Calculated properties

We ran r2SCAN on Ga3NPSb (space group P3m1, #156) and found that its volume is 19.8 Å³/atom.